Simulation summary

Formula & Space group & Case & Theory & Cell volume per atom [Å^3/atom] \\
\hline
NbSi2C3 & I-4m2 & -1% uniaxial strain along [001] & DFT (PBEsol) & 11.5 \\
ordered InP$_{0.8}$As$_{0.2}$ & No. 82 & P = 6 GPa & DFT (PBE) & 24.7 \\